{"compound": "bare Co(0001)", "system": "surface Co atom (bonded to 9 Co, and to N of the adsorbate; 0.3 Å above the adsorbate-free surface's top heavy atom) beside intact adsorbed NEt3, coverage 1.19 per nm²", "method": "PBEsol ΔSCF on r2SCAN+rVV10 geometries", "remark": "its lab check passed, but had no case like this; about the mean of a spin-split line", "core-level Co 2p3/2 binding-energy shift (relative to the substrate's own line) [eV]": -0.20}